With r2SCAN+rVV10, we obtain for In2UBr4F2 (space group C2/m, #12) an energy above the convex hull of 85 meV atom⁻¹, an E_coh of 3.95 eV per atom, a calculated density of 5.37 g/cm³ and a ΔEf with SOC of -1.840 eV per atom.

Calculations on Sr2CuAgN (space group P4/mmm) with r2SCAN yield an imaginary part of the interband dielectric function at 3 eV of 10 and an imaginary part of the interband dielectric function at 5 eV of 2.2.

Calculations on LuCrO4 (space group I4122, #98) with r2SCAN+U yield an avg. spin mag. moment per Cr (own + induced) of 1 μ_B.

Calculations on 237Np Mössbauer spectroscopy of Cs2Li2NpSe4 (space group C2/m, #12) with r2SCAN+rVV10 yield a Np isomer shift δ (vs. NpAl2) of 0.00 mm/s.